{"formula": "gas-phase protonolysis TS for TiBr4 + CH3C(O)OH → Ti(CH3C(O)O)Br3 + HBr", "case": "reaction path with spin multiplicity 1", "xc": "ωB97X-D3(BJ)", "Ti-Br distance (breaking bond) [Å]": 3.23, "Ti-Br Mayer bond order (breaking bond)": 0.20, "H-O distance (breaking bond) [Å]": 1.83, "H-O Mayer bond order (breaking bond)": 0.08, "Ti-O distance (forming bond) [Å]": 1.79, "Ti-O Mayer bond order (forming bond)": 0.91}
{"formula": "Ga2O3 in the amorphous phase", "case": "O vacancy with one H 3.0 Å away (charge 0; as H on metal; the missing O was bonded to 3 Ga; the metals nearest to the vacant site are Ga at 1.2 Å, Ga at 1.8 Å, Ga at 2.5 Å, Ga at 3.1 Å and Ga at 3.2 Å)", "xc": "HSE06 hybrid DFT", "remark": "not checked against measurements; a learned potential made the glass", "energy relative to the mean of the two neighbouring charge states (positive if this form is never stable) [eV]": 0.51}
{"formula": "homogeneous gas reaction Nb(CH3O)5 + CH3 → Nb(CH3O)4(HCHO) + CH4 (abstraction route)", "xc": "ωB97X-D3(BJ)", "activation entropy at 298 K and 1 bar (from separated reactants, doublet path) [J/(mol K)]": -150.0, "zero-point contribution to the activation enthalpy (from separated reactants, doublet path) [kJ/mol]": -1.5}
{"formula": "surface reaction IrF6* → IrF5* + F* over IrSi(011), Si-terminated, axes b < a < c, with a preadsorbed Ir density of 19.1 per nm²", "case": "lateral cell area: 1.57 nm²", "xc": "harmonic transition-state theory on RPBE//rev-vdW-DF2", "remark": "the surface itself rearranges; may be too fast, as any rise to the separated fragments isn't counted", "log10 of the forward rate constant in s⁻¹ (200 °C)": 13.0, "log10 of the forward rate constant in s⁻¹ (300 °C)": 13.1, "log10 of the forward rate constant in s⁻¹ (400 °C)": 13.1, "log10 of the reaction probability per collision from the gas (300 °C)": 0.0}
{"formula": "pristine (111) facet of Al", "case": "ordered monolayer of the alkyne C12H5F17 (R-C≡CH → RCC* + ½ H2, R = 1H,1H,2H,2H-perfluorodecyl), molecular coverage 3.63 nm⁻², 1 per periodic cell", "xc": "BEEF-vdW on rev-vdW-DF2 geometries", "remark": "not checked against measurements", "work function of the uncoated surface [eV]": 4.28}
{"formula": "Ta diffusion along the Rh(111)/Ti-terminated TiN(111) coincidence interface", "case": "lattices matched 16:13 by surface cells, in-plane rotation 13.9°, TiN lattice strained to fit by -0.4% and -0.4%", "xc": "DFT (PBEsol)", "remark": "the same calculation in r2SCAN missed its lab check; an idealized interface; metastable, as the host can rebuild around the defect", "energy of the pair of substitutional Ta and a vacancy on Rh sites above the most stable state of Ta there [eV]": 1.54}
{"formula": "GaN", "case": "Ga-site Be adjacent to a Be interstitial (Be_Ga–Be_i), most favourable atomic arrangement for each defect charge", "xc": "HSE06 hybrid DFT", "remark": "not checked against measurements", "change in formation energy at a hydrostatic volume change of -1.5% (charge +1, Fermi level at the valence band top) [meV]": -37, "change in formation energy at a hydrostatic volume change of +1.5% (charge +1, Fermi level at the valence band top) [meV]": 33, "change in formation energy at -2% biaxial strain in the (001) plane (charge +1, Fermi level at the valence band top) [meV]": -40, "change in formation energy at +2% biaxial strain in the (001) plane (charge +1, Fermi level at the valence band top) [meV]": 153, "change in formation energy at -1% strain under uniaxial stress along [100] in the most favourable orientation (charge +1, Fermi level at the valence band top) [meV]": 7, "change in formation energy at +1% strain under uniaxial stress along [100] in the most favourable orientation (charge +1, Fermi level at the valence band top) [meV]": 27}
{"formula": "TiAlN2", "sg": "I41/amd", "case": "interstitial Cl, another low site, Cl takes a site of N and pushes that atom out, Cl next to 3 Al and 3 Ti and 5 N, host N displaced off the lattice sites, 0.10 Å from the nearest ideal N site", "xc": "RPBE on rescaled r2SCAN geometries", "remark": "not checked against measurements; the small cell strains the interstitial, raising its energy", "relative energy (above r2SCAN's most stable site, which has Cl next to 3 Al and 3 Ti and 5 N, host N displaced off the lattice sites; without zero-point energy) [eV]": 0.02}
{"formula": "clean hexagonal La2O3(0001) surface after substitution of 1.7 O nm⁻² by 2 F each", "case": "A = 1.20 nm² per surface cell", "xc": "r2SCAN+rVV10", "number of broken back bonds in the cell": 0}
{"formula": "Si2N2O on (001) silicon", "case": "O vacancy (charge 0; 0.1 Å into the Si from the interface; nearest its centre are Si at 1.4 Å, Si at 1.4 Å and O at 2.6 Å) in a stack", "xc": "PBEsol on HSE06 geometries", "remark": "atoms' shifts narrowly missed their lab check; one small model of the interface", "initial-state Si 2p binding-energy shift caused by the defect (one atom 3.5 Å from the defect's centre) [eV]": -0.01, "initial-state Si 2p binding-energy shift caused by the defect (one atom 3.8 Å from the defect's centre) [eV]": -0.01, "initial-state O 1s binding-energy shift caused by the defect (one atom 3.9 Å from the defect's centre) [eV]": -0.02, "initial-state Si 2p binding-energy shift caused by the defect (one atom 3.9 Å from the defect's centre) [eV]": -0.01, "initial-state Si 2p binding-energy shift caused by the defect (mean over 2 atoms 4.0 Å from the defect's centre) [eV]": -0.07, "initial-state N 1s binding-energy shift caused by the defect (one atom 4.1 Å from the defect's centre) [eV]": -0.01}
{"formula": "gaseous SiH2(SiMe3)", "case": "name: dihydrido(trimethylsilyl)silicon", "xc": "binary-encounter-Bethe (BEB) theory on G0W0 levels//ωB97X-D3(BJ)", "remark": "not checked against measurements", "total electron-impact ionization cross section at 8 eV [Å²]": 0.00982, "total electron-impact ionization cross section at 10 eV [Å²]": 0.388, "total electron-impact ionization cross section at 12 eV [Å²]": 1.23, "total electron-impact ionization cross section at 15 eV [Å²]": 3.35, "total electron-impact ionization cross section at 20 eV [Å²]": 7.89, "total electron-impact ionization cross section at 30 eV [Å²]": 13.8}
{"formula": "ZrSiO4", "sg": "#141", "case": "Si vacancy (V_Si), net spin moment: 1 μB for charge -1, 0 μB for charge -2, metastable defect configuration for charge -1", "xc": "HSE06 hybrid DFT", "remark": "one charge is never the lowest (negative U); such barriers missed their lab check, and real ones can be far lower", "classical capture barrier from the configuration-coordinate curves (electron capture at charge -1) [eV]": 1.02, "Marcus capture barrier (electron capture at charge -1) [eV]": 0.44, "Marcus capture barrier (hole capture at charge -2) [eV]": 0.19}
{"formula": "(101) face of α-cristobalite (SiO2) bearing 4.9 single silanols (≡Si–OH) per square nanometre", "case": "reaction O-SiMe(OMe)2* + H2O → O-SiMe(OH)(OMe)* + MeOH (co-reactant's ligand exchange; following O-H* + SiMe(OMe)3 → O-SiMe(OMe)2* + MeOH; the grafted Si is bonded to one O of the surface), lateral cell size 1.63 nm²", "xc": "r2SCAN+rVV10", "zero-point correction to the activation barrier (from the adsorbed state) [eV]": -0.08, "zero-point correction to the transition-state energy (relative to the separated reactants) [eV]": 0.04, "zero-point correction to the adsorption energy before reaction [eV]": 0.12, "zero-point correction to the reaction energy (from the separated reactants to the separated products) [eV]": 0.05}
{"formula": "SiH(CH3)3* dissociation to SiH(CH3)2* + CH3* on CH3-precovered Ir(111) (7.8 CH3 nm⁻²)", "case": "lateral cell area: 1.03 nm²", "xc": "harmonic transition-state theory on rev-vdW-DF2", "remark": "this method missed its lab check on clean surfaces' barriers; only an estimate, as no saddle converged; may be too fast, as any rise to the separated fragments isn't counted", "log10 of the forward rate constant in s⁻¹ (200 °C)": -19.5, "log10 of the forward rate constant in s⁻¹ (300 °C)": -14.2, "log10 of the forward rate constant in s⁻¹ (400 °C)": -10.4, "log10 of the reaction probability per collision from the gas (300 °C, if the layer doesn't block it)": -27.1}
{"formula": "second transition state of Si-O bond rupture in the wet etching of SiO2 by aqueous OH⁻ (cluster model SiF3-OSi(OH)3)", "case": "4 further explicit waters, etchant at 1 mol/L, associative path; at this point: 2 H transfers", "xc": "B3LYP-D4/C-PCM", "Si-O distance (bond to the leaving group) [Å]": 1.632, "magnitude of the imaginary frequency [cm-1]": 934}
{"formula": "freestanding anatase (I41/amd) TiO2 (101) slab with 6 cation layers", "case": "dopants in the surface cation layer: 1 Hf for Ti in a bare 2×1 cell of 39 Å²", "xc": "PBEsol on r2SCAN+rVV10 geometries", "remark": "not checked against measurements", "solution energy (taking up monoclinic HfO2 and giving off rutile TiO2) [eV per Hf]": 0.462, "change on doping in the vacuum-level step (face near the dopants minus far face) [eV]": 0.15}